DFT results

Q: What does TASK give for Ta₂Sr₂O₇ (space group Cmc2₁, no. 36)?
A: The electron band mass is 0.80 m0.